Formula	Case	Functional	Remark	Shortest bond length Ti-Si [Å]	Longest bond length Ti-Si [Å]	Bond length Ti-Cl (to the adsorbate) [Å]
bare C54-phase TiSi2(001)	surface Ti atom (bonded to 7 Si, and to Cl of the adsorbate; 0.1 Å above the adsorbate-free surface's top heavy atom) beside reacted AlMeCl2 (inserted into a surface bond), θ = 0.64 nm⁻²	r²SCAN+rVV10	the thin slab distorts; the surface is metastable, as it has a lower form; other products may be lower	2.56	2.85	2.49